First-principles data

## NbPd4 (#87)
DFT-r2SCAN results
near-Fermi-level density of states (DOS, window half-width ≈ 0.2 eV): 0.710 states/eV per atom

## MgZrPdAl (#216), at the lattice parameters of MgZrPdZn
DFT-r2SCAN results
near-Fermi-level density of states (DOS, window half-width ≈ 0.2 eV): 0.414 states/eV per atom
avg. Fermi velocity v_F: 5.363 10⁵ m/s
ħω_p (directional average): 4.666 eV
direction-averaged ρλ: 13.80 10⁻¹⁶ Ω m²

## HfPdGe (#186)
DFT-r2SCAN results
near-Fermi-level density of states (DOS, window half-width ≈ 0.2 eV): 0.248 states/eV per atom
ħω_p (directional average): 2.116 eV
Drude plasma frequency for light polarized in the basal plane: 2.299 eV
intraband plasma frequency ω_p (E ∥ c): 1.695 eV
direction-averaged ρλ: 45.34 10⁻¹⁶ Ω m²
ρ_0λ within the basal plane: 45.99 10⁻¹⁶ Ω m²

## AgCu6In (#187)
DFT-r2SCAN results
near-Fermi-level density of states (DOS, window half-width ≈ 0.2 eV): 0.225 states/eV per atom

## GeSi3 (#148), +1% equibiaxial strain in (0001), other strain components zero
MS-B86bl results
near-Fermi-level density of states (DOS, window half-width ≈ 0.2 eV): 0.071 states/eV per atom
energy difference ΔE with respect to the unstrained lattice: 2.210 meV per atom
average in-plane stress (σ_xx + σ_yy)/2 (tensile > 0): 1.913 GPa

## HfTiNb8 (#65), +4.5% biaxial strain parallel to (010)
DFT-r2SCAN results
near-Fermi-level density of states (DOS, window half-width ≈ 0.2 eV): 1.368 states/eV per atom

## Sr2SnPbSi (Pm), +1.2% biaxial strain in the (010) plane
DFT-r2SCAN results
near-Fermi-level density of states (DOS, window half-width ≈ 0.2 eV): 0.377 states/eV per atom
energy difference ΔE with respect to the unstrained lattice: 2.580 meV per atom
average in-plane stress (σ_xx + σ_yy)/2 (tensile > 0): 1.027 GPa

## Sb2Al3P5 (#119), under 3 GPa pressure
HISS results
near-Fermi-level density of states (DOS, window half-width ≈ 0.2 eV): 0.102 states/eV per atom

## NbCo4Al (#216), uniaxially strained by +1.5% along [001], zero transverse strain
DFT-HSE06 results
near-Fermi-level density of states (DOS, window half-width ≈ 0.2 eV): 0.560 states/eV per atom
energy difference ΔE with respect to the unstrained lattice: 2.720 meV per atom
uniaxial stress (tension positive): 4.904 GPa

## niobium arsenide (NbAs) (#187)
DFT-HSE06 results
near-Fermi-level density of states (DOS, window half-width ≈ 0.2 eV): 0.149 states/eV per atom

## Ti2GaN (#166), strained +2.25% in shear between [1-100] and [0001]
WC results
near-Fermi-level density of states (DOS, window half-width ≈ 0.2 eV): 0.430 states/eV per atom
avg. Fermi velocity v_F: 3.284 10⁵ m/s

## Mg2EuAs2 (P-3m1)
DFT (LDA) results
near-Fermi-level density of states (DOS, window half-width ≈ 0.2 eV): 0.953 states/eV per atom
spin polarisation near the Fermi level: 97.79 %
maximum local spin moment: 6.740 μ_B

## MgNi2In (P63/mmc)
DFT (LDA) results
near-Fermi-level density of states (DOS, window half-width ≈ 0.2 eV): 0.601 states/eV per atom

## Ti6In2N (#164)
vdW-DF2 results
near-Fermi-level density of states (DOS, window half-width ≈ 0.2 eV): 1.286 states/eV per atom

## BaRhGe3 (#107)
MS-B86bl results
near-Fermi-level density of states (DOS, window half-width ≈ 0.2 eV): 0.377 states/eV per atom

## Zr3S5Te (#156), uniaxially strained by +3% along [11-20], zero transverse strain
DFT (LDA) results
near-Fermi-level density of states (DOS, window half-width ≈ 0.2 eV): 0.208 states/eV per atom
energy difference ΔE with respect to the unstrained lattice: 7.074 meV per atom
uniaxial stress (tension positive): 3.415 GPa

## AuAg5 (#189)
MS0 results
near-Fermi-level density of states (DOS, window half-width ≈ 0.2 eV): 0.289 states/eV per atom

## TaTiMo2P4 (#38)
BEEF-vdW results
near-Fermi-level density of states (DOS, window half-width ≈ 0.2 eV): 0.375 states/eV per atom

## Sn2GeSi2 (#166)
MS2 results
near-Fermi-level density of states (DOS, window half-width ≈ 0.2 eV): 0.110 states/eV per atom

## Ir3Ni3Ge2Si (P-62m)
DFT-r2SCAN results
near-Fermi-level density of states (DOS, window half-width ≈ 0.2 eV): 0.537 states/eV per atom

## TiIrRhAl (#119)
r2SCAN+SOC results
near-Fermi-level density of states (DOS, window half-width ≈ 0.2 eV): 0.258 states/eV per atom
avg. Fermi velocity v_F: 6.369 10⁵ m/s

## ZnPdCuSn (#119)
LDA (VWN) results
near-Fermi-level density of states (DOS, window half-width ≈ 0.2 eV): 0.298 states/eV per atom
avg. Fermi velocity v_F: 7.771 10⁵ m/s

## W4Ag (I4/m)
DFT (LDA) results
remark: doubtful: the average over energy may be far from the value at the Fermi level itself, and can even change the other way
near-Fermi-level density of states (DOS, window half-width ≈ 0.2 eV): 0.776 states/eV per atom

## AgZrZnSn (#47), at the lattice parameters of MgZrZnSn
DFT-HSE06 results
near-Fermi-level density of states (DOS, window half-width ≈ 0.2 eV): 0.281 states/eV per atom
avg. Fermi velocity v_F: 7.649 10⁵ m/s